Calculated properties

With DFT (r2SCAN), we obtain for the (2 1 0) face of GdFeO3-type RuSrO3 a work function of 4.2 eV. In experiments on RuSrO3 (perovskite, Pnma), the work function is 5.2 eV.

With DFT (r2SCAN), we obtain for the (0 1 0) face of GaPr2Te in #63 a work function of 3.6 eV.

Calculations on the (110) surface of Heusler ScPd2Al in Fm-3m with DFT (r2SCAN) yield a work function of 4.0 eV.

With r2SCAN+rVV10, we obtain for the (1 1 1) face of Ga3Os in #136 a work function of 4.4 eV.

Calculations on the (1 0 0) face of rock-salt YAs with DFT (r2SCAN) yield a work function of 3.9 eV.

Calculations on the (2 3 1) face of Rh4Ti in #87 with DFT (r2SCAN) yield a work function of 4.4 eV.

Calculations on the (0001) face of Ta2HfTe6 in #162 with r2SCAN+D4 yield a work function of 4.6 eV.

Calculations on the (0 1 0) face of Ga4Sc3 in #63 with DFT (r2SCAN) yield a work function of 4.0 eV.

Calculations on the (2 0 1) face of ZnCo2Zr2 in #127 with DFT (r2SCAN) yield a work function of 4.0 eV.

Calculations on the (1 1 0) face of AlPd2Li in #225 with DFT (r2SCAN) yield a work function of 4.2 eV.

With r2SCAN+rVV10, we obtain for the (01-11) face of hexagonal Sb2Te in #164 a work function of 4.3 eV.

Calculations on the (0 0 1) face of TiScAs in #129 with DFT (PBEsol) yield a work function of 2.5 eV.

With optB88-vdW, we obtain for the (10-17) surface of Sb4SeS2 in R-3m a work function of 4.6 eV.

With DFT (r2SCAN), we obtain for the (001) surface of Nb4N5 in I4/m a work function of 3.2 eV.

With DFT (r2SCAN), we obtain for the (10-12) surface of PtTl in P6/mmm a work function of 4.2 eV.

With DFT (r2SCAN), we obtain for the (1 3 1) face of TaHfB3 in #63 a work function of 4.3 eV.